Simulation summary

- ZrCsCl₃ [P6₃/mmc, No. 194]: PBE density of states within about 0.2 eV of the Fermi level 0.451 states/eV per atom
- W₃MoS₆Se₂ [Cm, No. 8], uniaxial [001] strain of +1.6%, laterally clamped: r2SCAN (remark: doubtful) mean electron mass 0.55 electron masses
- hcp platinum [P6₃/mmc, No. 194]: PBEsol (remark: doubtful: it includes the strain energy of another functional's geometry) energy relative to the fcc structure 67.86 meV/atom
- ordered Ba₀.₅Sr₀.₅O [P4/mmm, No. 123], pressurized to 6 GPa: PBEsol lowest optical phonon at the zone centre (negative if imaginary) -74.52 cm⁻¹, mean electronic relative permittivity 4.198
- SnCaRb₂Br₆ [P4/mmm, No. 123]: PBE hole mass (harmonic mean over directions) 0.148 m_e
- HgCd2Zn2S5 [R3m], +2% biaxial strain in the (0001) plane: Stillinger-Weber (force field) energy relative to the unstrained cell 8.089 meV/atom, mean in-plane stress, positive in tension 2.771 GPa
- AlIn₃P₂As₂ [R3m, No. 160]: r2SCAN+rVV10 (remark: doubtful: it includes the strain energy of another functional's geometry) energy of formation -0.39 eV per atom
- Al₂In₄P₅Sb [Cm, No. 8]: PET-MAD-S 1.6 (machine-learned potential) lowest optical phonon at the zone centre (negative if imaginary) 35.42 cm⁻¹